DFT results

A neutral Si antisite on the Ni site (SiNi) (next to 12 Ni, 1 Si and 1 Y) in YNi11Si (C2/m, No. 12) (26-atom cell, chemical potentials of the pure elements) was studied in PET-OMat-S (machine-learned potential), where its formation energy equals -1.38 eV.

Mn substituting for Ti in Ti2Nb2GaC3 (P63/mmc) (25% Mn) was studied in HISS, where its density of states within about 0.4 eV of the Fermi level equals 0.250 states/eV per atom, its spin polarisation near the Fermi level equals -6.41 %, its net spin moment of the cell equals 4.285 μB and its largest spin moment on one atom equals 3.982 μB.

Within WC, a (10-11) film of Y2C (about 9 Å thick) is found to have a work function of 2.65 eV.

Within HISS, a (11-20) thin film of K2CuCoH6 (thickness t ≈ 11 Å (ordered-cell indices), Cl substitution at the outermost H sites) is found to have an electron affinity of 4.39 eV.

PbZnCd2SSe3 (Pm, No. 6) was studied in r²SCAN, where its hole mass (harmonic mean over directions) equals 1.024 m_e.

Within HSE06, Pt5Se2S2 (Pc, No. 7) is found to have a density of states within about 0.4 eV of the Fermi level of 0.238 states/eV per atom.

Mg2CdZn2Se5 (R3m, No. 160) was studied in r2SCAN+D3(BJ)-ATM, where its formation energy equals -1.05 eV per atom.

Y4AsP2Se (P2/m, No. 10) was studied in r²SCAN, where its density of states within about 0.4 eV of the Fermi level equals 0.224 states/eV per atom.